With DFT-r2SCAN, we obtain for PdAgO2 (space group Pmmm) (-1% biaxial strain in the (001) plane) an average DOS within approximately ±0.2 eV of the Fermi level of 0.418 states/eV per atom, a Fermi-surface average of v_F of 3.327 10⁵ m/s, an E(ε) − E(0) of 1.359 meV atom⁻¹ and an avg. in-plane stress (+ = tension) of -1.536 GPa.
Calculations on Cr3Si-type V3Ni with DFT-HSE06 yield an average DOS within approximately ±0.2 eV of the Fermi level of 0.682 states/eV per atom.
Calculations on ordered PbGe0.75Sn0.25 (space group R3m, rhombohedral) with HSE12 yield an average DOS within approximately ±0.2 eV of the Fermi level of 0.127 states/eV per atom.
With vdW-DF-cx, we obtain for TiNb5 (space group Cmmm) (at 7.5 GPa) an average DOS within approximately ±0.2 eV of the Fermi level of 1.505 states/eV per atom.
Calculations on AuInSn2 (space group P4/mmm, tetragonal) with MS2 (remark: doubtful) yield an average DOS within approximately ±0.2 eV of the Fermi level of 0.447 states/eV per atom and a Fermi-surface average of v_F of 8.362 10⁵ m/s.
With DFT-HSE06, we obtain for MnRh2Ga (space group Fm-3m, cubic) (+1.5% uniaxial strain along [001]) an average DOS within approximately ±0.2 eV of the Fermi level of 0.263 states/eV per atom, a spin polarization near the Fermi level of 2.19 %, a largest local magnetic moment (spin contribution) of 4.228 μB, an E(ε) − E(0) of 1.838 meV atom⁻¹ and a uniaxial stress (tension positive) of 2.845 GPa.
Calculations on Ti3Ag4 (space group I4/mmm, tetragonal) with PBEsol+SOC yield an average DOS within approximately ±0.2 eV of the Fermi level of 0.574 states/eV per atom, a largest local magnetic moment (spin contribution) of 0.501 μB and a maximum magnitude of the site-projected orbital moment of 0.010 μB.
With rev-vdW-DF2, we obtain for Y3Pt2Ga (space group P4/mmm, tetragonal) an average DOS within approximately ±0.2 eV of the Fermi level of 0.628 states/eV per atom.
With HSE12s, we obtain for PtAg3 (space group Pm-3m) (+2% biaxial strain in the (111) plane) an average DOS within approximately ±0.2 eV of the Fermi level of 0.232 states/eV per atom, an E(ε) − E(0) of 7.437 meV atom⁻¹ and an avg. in-plane stress (+ = tension) of 3.515 GPa.
Calculations on AgAl (space group P4_2/mmc, tetragonal) with DFT-PBEsol yield an average DOS within approximately ±0.2 eV of the Fermi level of 0.302 states/eV per atom.
With DFT-HSE06, we obtain for BaAu3Si (space group I4mm, tetragonal) an average DOS within approximately ±0.2 eV of the Fermi level of 0.348 states/eV per atom.
With HISS, we obtain for Pt4Cu (space group I4/m, tetragonal) an average DOS within approximately ±0.2 eV of the Fermi level of 0.505 states/eV per atom, a Voigt–Reuss–Hill shear modulus of 72.57 GPa, a Hill-averaged Young's modulus of 198.2 GPa, a C11 of 313.3 GPa, a C12 of 186.2 GPa and a C13 of 224.7 GPa.
Calculations on IrZn2Ge (space group P6_3/mmc, hexagonal) with LDA+SOC yield an average DOS within approximately ±0.2 eV of the Fermi level of 0.215 states/eV per atom.
Calculations on SrPd2Al3 (space group P6/mmm, hexagonal) with DFT-HSE06 yield an average DOS within approximately ±0.2 eV of the Fermi level of 0.498 states/eV per atom, a Voigt–Reuss–Hill shear modulus of 45.68 GPa, a Hill-averaged Young's modulus of 117.7 GPa, a C11 of 140.0 GPa, a C12 of 47.04 GPa and a C13 of 76.15 GPa.
With DFT-PBEsol, we obtain for C54 titanium digermanide (-1% biaxial strain in the (001) plane) an average DOS within approximately ±0.2 eV of the Fermi level of 0.364 states/eV per atom, an E(ε) − E(0) of 2.496 meV atom⁻¹ and an avg. in-plane stress (+ = tension) of -2.602 GPa.
With optB88-vdW, we obtain for Y2HfNbSi2 (space group P-4m2, tetragonal) an average DOS within approximately ±0.2 eV of the Fermi level of 0.883 states/eV per atom.
With rMS-RPBEl, we obtain for InGa2PSb2 (space group P3m1, trigonal) (at 6 GPa) an average DOS within approximately ±0.2 eV of the Fermi level of 0.078 states/eV per atom.
Calculations on LaPt4Al3 (space group R-3m, rhombohedral) with DFT-HSE06 yield an average DOS within approximately ±0.2 eV of the Fermi level of 0.238 states/eV per atom.
With DFT-PBEsol, we obtain for Au3Ag (space group Pmm2, orthorhombic) an average DOS within approximately ±0.2 eV of the Fermi level of 0.316 states/eV per atom, a Fermi-surface average of v_F of 11.01 10⁵ m/s, a polarization-averaged intraband plasma energy of 8.233 eV and a product of resistivity and electron mean free path, averaged over directions of 9.049 10⁻¹⁶ Ω m².
Calculations on SrAuCuGe2 (space group I-4m2, tetragonal) (+2.25% biaxial strain in the (001) plane, other dimensions held) with DFT-PBEsol yield an average DOS within approximately ±0.2 eV of the Fermi level of 0.325 states/eV per atom, an E(ε) − E(0) of 10.19 meV atom⁻¹ and an avg. in-plane stress (+ = tension) of 3.552 GPa.
Calculations on HfTaGa (space group P4/nmm) with r²SCAN+rVV10 yield an average DOS within approximately ±0.2 eV of the Fermi level of 0.691 states/eV per atom.
With DFT-r2SCAN, we obtain for Ba2Pt2Zn (space group Immm) an average DOS within approximately ±0.2 eV of the Fermi level of 0.570 states/eV per atom, a polarization-averaged intraband plasma energy of 4.145 eV and a product of resistivity and electron mean free path, averaged over directions of 16.43 10⁻¹⁶ Ω m².
Calculations on SrRh2Sn2 (space group I4/mmm) with DFT-PBEsol yield an average DOS within approximately ±0.2 eV of the Fermi level of 0.397 states/eV per atom, a Voigt–Reuss–Hill shear modulus of 38.55 GPa, a Hill-averaged Young's modulus of 100.7 GPa, a C11 of 132.7 GPa, a C12 of 69.11 GPa and a C13 of 62.72 GPa.
Calculations on W3VSi4 (space group Pmmm, orthorhombic) with DFT (LDA) yield an average DOS within approximately ±0.2 eV of the Fermi level of 0.609 states/eV per atom.